GaInNAs [No. 25] by PBEsol+D3(BJ) → density of electronic states g(E) within roughly 0.2 eV on either side of the Fermi level 0.245 states/eV per atom, mean magnitude of the group velocity on the Fermi surface 5.216 10⁵ m/s
Pd2CuAgNi2 [No. 38] by LDA → density of electronic states g(E) within roughly 0.2 eV on either side of the Fermi level 1.237 states/eV per atom, spin polarization ratio near the Fermi energy -50.59 %, highest spin magnetic moment among all atomic sites 0.544 μB
BiIn7 [No. 187] by GGA-PBE → density of electronic states g(E) within roughly 0.2 eV on either side of the Fermi level 0.516 states/eV per atom
LiLaIn6 [P4/mmm], +3% uniaxial strain along [110] by GGA-PBEsol → density of electronic states g(E) within roughly 0.2 eV on either side of the Fermi level 0.481 states/eV per atom
NiSi2 (nickel disilicide) [No. 123] by GGA-PBE → density of electronic states g(E) within roughly 0.2 eV on either side of the Fermi level 0.361 states/eV per atom, mean magnitude of the group velocity on the Fermi surface 6.491 10⁵ m/s
Ga2Y [No. 191] by GGA-PBE → density of electronic states g(E) within roughly 0.2 eV on either side of the Fermi level 0.418 states/eV per atom, mean magnitude of the group velocity on the Fermi surface 6.371 10⁵ m/s
WTe2 (tungsten(IV) telluride), two-dimensional (2D) nanosheet, biaxially strained in plane by -0.8% by GGA-PBEsol → density of electronic states g(E) within roughly 0.2 eV on either side of the Fermi level 0.176 states/eV per atom, E_strained − E_unstrained 2.144 meV per atom, average in-plane stress σ2D (+ tensile, − compressive) -1.164 N/m
Sr2TiNbO6 [P4/mmm], +1.6% biaxial strain in the (110) plane, other dimensions held by GGA-PBEsol → density of electronic states g(E) within roughly 0.2 eV on either side of the Fermi level 0.217 states/eV per atom, E_strained − E_unstrained 8.106 meV per atom, average in-plane stress (tensile positive) 6.632 GPa
Al3NiPtMo [No. 38], +2.4% uniaxial strain parallel to [100] by SCAN → density of electronic states g(E) within roughly 0.2 eV on either side of the Fermi level 0.411 states/eV per atom
Nb2C (niobium hemicarbide) [No. 164] by r²SCAN → density of electronic states g(E) within roughly 0.2 eV on either side of the Fermi level 0.336 states/eV per atom
GePbCSn [No. 156] by LDA → density of electronic states g(E) within roughly 0.2 eV on either side of the Fermi level 0.305 states/eV per atom
Sn2Si2CGe3 [No. 38], +1% uniaxial strain parallel to [010] by LDA → density of electronic states g(E) within roughly 0.2 eV on either side of the Fermi level 0.119 states/eV per atom
In3Au2Pd [No. 160], P = 8 GPa by RPBE → density of electronic states g(E) within roughly 0.2 eV on either side of the Fermi level 0.356 states/eV per atom
SbNbTe4 [No. 187], P = 2 GPa by PBE+D3(BJ) → density of electronic states g(E) within roughly 0.2 eV on either side of the Fermi level 0.845 states/eV per atom
SnGaCo4Mn2 [No. 166] by GGA-PBE → density of electronic states g(E) within roughly 0.2 eV on either side of the Fermi level 0.435 states/eV per atom, spin polarization ratio near the Fermi energy 75.74 %, highest spin magnetic moment among all atomic sites 2.889 μB
SnS2 (stannic sulfide) [No. 194] by LDA (remark: doubtful) → density of electronic states g(E) within roughly 0.2 eV on either side of the Fermi level 0.292 states/eV per atom
MnFeCo2Ni4 [Pmm2], +0.5% uniaxial strain along [001] by GGA-PBEsol → density of electronic states g(E) within roughly 0.2 eV on either side of the Fermi level 1.083 states/eV per atom, spin polarization ratio near the Fermi energy -5.12 %, highest spin magnetic moment among all atomic sites 2.735 μB, E_strained − E_unstrained 0.134 meV per atom, uniaxial stress σ (positive in tension) 0.866 GPa
Zr2HfCN2 [No. 164], at the lattice parameters of HfNb2CN2 by r²SCAN → density of electronic states g(E) within roughly 0.2 eV on either side of the Fermi level 0.258 states/eV per atom
rock-salt zinc telluride [No. 225] by WC → density of electronic states g(E) within roughly 0.2 eV on either side of the Fermi level 0.446 states/eV per atom, mean magnitude of the group velocity on the Fermi surface 6.497 10⁵ m/s
Ti2SnN2O [No. 107] by LAK → density of electronic states g(E) within roughly 0.2 eV on either side of the Fermi level 0.329 states/eV per atom
VZrN2 [No. 187], at the lattice parameters of ZrTiN2 by GGA-PBE → density of electronic states g(E) within roughly 0.2 eV on either side of the Fermi level 0.671 states/eV per atom
ordered Ta0.25Nb0.75N [No. 25] by r²SCAN → density of electronic states g(E) within roughly 0.2 eV on either side of the Fermi level 0.180 states/eV per atom
SnAgNi2 [No. 225], under uniaxial strain of +3% in the [111] direction, other dimensions fixed by GGA-PBEsol → density of electronic states g(E) within roughly 0.2 eV on either side of the Fermi level 0.572 states/eV per atom, mean magnitude of the group velocity on the Fermi surface 6.072 10⁵ m/s, E_strained − E_unstrained 9.027 meV per atom, uniaxial stress σ (positive in tension) 6.520 GPa
TiBaTe3 [No. 194] by GGA-PBEsol → density of electronic states g(E) within roughly 0.2 eV on either side of the Fermi level 0.451 states/eV per atom
L12 TiPt3 [Pm-3m], +2.4% biaxial strain in the (001) plane, other dimensions held by LDA → density of electronic states g(E) within roughly 0.2 eV on either side of the Fermi level 0.431 states/eV per atom, mean magnitude of the group velocity on the Fermi surface 2.458 10⁵ m/s
Ru2BaP2 [No. 139] by r²SCAN → density of electronic states g(E) within roughly 0.2 eV on either side of the Fermi level 0.323 states/eV per atom
SnNbS2Se2 [No. 156] by LDA → density of electronic states g(E) within roughly 0.2 eV on either side of the Fermi level 0.545 states/eV per atom
NbN [P63mc] by GGA-PBEsol → density of electronic states g(E) within roughly 0.2 eV on either side of the Fermi level 0.292 states/eV per atom, mean magnitude of the group velocity on the Fermi surface 3.133 10⁵ m/s
BaSrBi6 [P4/mmm], -1% uniaxial strain along [100] by GGA-PBEsol (remark: doubtful) → density of electronic states g(E) within roughly 0.2 eV on either side of the Fermi level 0.535 states/eV per atom, E_strained − E_unstrained 0.162 meV per atom
CuPtGe2 [No. 58] by GGA-PBE → density of electronic states g(E) within roughly 0.2 eV on either side of the Fermi level 0.343 states/eV per atom
AuIn2Sb [No. 216], at the lattice parameters of Li2AuSb by SCAN → density of electronic states g(E) within roughly 0.2 eV on either side of the Fermi level 0.423 states/eV per atom, mean magnitude of the group velocity on the Fermi surface 9.560 10⁵ m/s
ZrTaW2Mo4 [R-3m] by GGA-PBE → density of electronic states g(E) within roughly 0.2 eV on either side of the Fermi level 0.622 states/eV per atom